First-principles data

ωB97M(2)//PBE0-D3(BJ) gives the gas-phase reaction Fe(iPrCp)2 → Fe(iPrCp) + iPrCp (remark: not checked against measurements; far from the other functionals; a ground state's spin is unsure) a bond dissociation enthalpy at 298 K of 629.9 kJ/mol.

CCSD(T)//PBE0-D3(BJ) predicts that the gas-phase reaction SiBr → Si + Br has a bond dissociation enthalpy at 298 K of 353.5 kJ/mol.

ωB97M(2)//PBE0-D3(BJ) predicts that the gas-phase reaction SiCl3(dmp) → SiCl3 + dmp (dmp: 3-dimethylaminopropyl) (remark: not checked against measurements) has a bond dissociation enthalpy at 298 K of 396.1 kJ/mol.

PBE0-D3(BJ) predicts that the gas-phase reaction GaF3(NCMe) → GaF3 + MeCN (NCMe: acetonitrile) (remark: this method missed its lab check) has a bond dissociation enthalpy at 298 K of 110.2 kJ/mol and a reaction entropy at 298 K and 1 bar of 131 J/(mol K).

CCSD(T)//PBE0-D3(BJ) gives the gas-phase reaction InCl(OH)2 → InCl(OH) + OH (remark: not checked against measurements) a bond dissociation enthalpy at 298 K of 346.8 kJ/mol.

PBE0-D3(BJ) gives the gas-phase reaction NbI5 → NbI4 + I (remark: not checked against measurements) a bond dissociation enthalpy at 298 K of 133.0 kJ/mol and a reaction entropy at 298 K and 1 bar of 141 J/(mol K).

ωB97M(2)//PBE0-D3(BJ) predicts that the gas-phase reaction Si(allyl)H3 → SiH3 + allyl (remark: not checked against measurements) has a bond dissociation enthalpy at 298 K of 307.0 kJ/mol.

PBE0-D3(BJ) predicts that the gas-phase reaction SnCl3(OH) → SnCl2(OH) + Cl has a bond dissociation enthalpy at 298 K of 345.8 kJ/mol and a reaction entropy at 298 K and 1 bar of 134 J/(mol K).

r2SCAN-D4//PBE0-D3(BJ) predicts that the gas-phase reaction SeMe → Se + Me has a bond dissociation enthalpy at 298 K of 256.4 kJ/mol.

r2SCAN-D4//PBE0-D3(BJ) predicts that the gas-phase reaction TaF4(OH) → TaF4 + OH (remark: not checked against measurements) has a bond dissociation enthalpy at 298 K of 480.1 kJ/mol.

r2SCAN-D4//PBE0-D3(BJ) gives the gas-phase reaction Hf(NHtBu)(NMe2)3 → Hf(NMe2)3 + NHtBu (remark: not checked against measurements) a bond dissociation enthalpy at 298 K of 397.8 kJ/mol.

r2SCAN-D4//PBE0-D3(BJ) gives the gas-phase reaction TiCl3(NEtMe) → TiCl3 + NEtMe (remark: not checked against measurements) a bond dissociation enthalpy at 298 K of 308.8 kJ/mol.

CCSD(T)//PBE0-D3(BJ) gives the gas-phase reaction Hf(NMe2)3(SMe) → Hf(NMe2)3 + SMe (remark: not checked against measurements) a bond dissociation enthalpy at 298 K of 392.6 kJ/mol.

r2SCAN-D4//PBE0-D3(BJ) gives the gas-phase reaction BCl2(SMe) → BCl2 + SMe (remark: not checked against measurements) a bond dissociation enthalpy at 298 K of 410.7 kJ/mol.

r2SCAN-D4//PBE0-D3(BJ) predicts that the gas-phase reaction Hf(NMe2)3(OPh) → Hf(NMe2)3 + OPh (remark: not checked against measurements) has a bond dissociation enthalpy at 298 K of 424.5 kJ/mol.

r2SCAN-D4//PBE0-D3(BJ) predicts that the gas-phase reaction Si(GeH3)F3 → SiF3 + GeH3 has a bond dissociation enthalpy at 298 K of 310.3 kJ/mol.

PBE0-D3(BJ) gives the gas-phase reaction TaF3 → TaF2 + F (remark: a ground state's spin is unsure) a bond dissociation enthalpy at 298 K of 601.9 kJ/mol and a reaction entropy at 298 K and 1 bar of 146 J/(mol K).

PBE0-D3(BJ) gives the gas-phase reaction Cu(acac)(PH3) → Cu(acac) + PH3 (acac: acetylacetonato) (remark: this method missed its lab check) a bond dissociation enthalpy at 298 K of 138.7 kJ/mol and a reaction entropy at 298 K and 1 bar of 124 J/(mol K).

ωB97M(2)//PBE0-D3(BJ) predicts that the gas-phase reaction ZrCl4(AsH3) → ZrCl4 + AsH3 (remark: not checked against measurements) has a bond dissociation enthalpy at 298 K of 31.3 kJ/mol.

CCSD(T)//PBE0-D3(BJ) predicts that the gas-phase reaction NbMeF4 → NbF4 + Me (remark: not checked against measurements) has a bond dissociation enthalpy at 298 K of 231.8 kJ/mol.

ωB97M-V//PBE0-D3(BJ) predicts that the gas-phase reaction Cu(hfac)2(SMe2) → Cu(hfac)2 + Me2S (hfac: hexafluoroacetylacetonato) (remark: this method missed its lab check) has a bond dissociation enthalpy at 298 K of 55.4 kJ/mol, a Gibbs energy of reaction at 298 K and 1 bar of 11 kJ/mol, a Gibbs energy of reaction at 500 K and 1 bar of -22 kJ/mol and a Gibbs energy of reaction at 700 K and 1 bar of -54 kJ/mol.

ωB97M(2)//PBE0-D3(BJ) predicts that the gas-phase reaction AlH3(AsH3) → AlH3 + AsH3 (remark: this method missed its lab check) has a bond dissociation enthalpy at 298 K of 43.8 kJ/mol.

ωB97M-V//PBE0-D3(BJ) predicts that the gas-phase reaction Si(NMe2)(OH)3 → Si(NMe2)(OH)2 + OH (remark: not checked against measurements) has a bond dissociation enthalpy at 298 K of 567.8 kJ/mol, a Gibbs energy of reaction at 298 K and 1 bar of 521 kJ/mol, a Gibbs energy of reaction at 500 K and 1 bar of 489 kJ/mol and a Gibbs energy of reaction at 700 K and 1 bar of 457 kJ/mol.

CCSD(T)//PBE0-D3(BJ) gives the gas-phase reaction Ru(C4H6)(CO)3 → Ru(CO)3 + butadiene (C4H6: butadiene) (remark: not checked against measurements) a bond dissociation enthalpy at 298 K of 281.3 kJ/mol.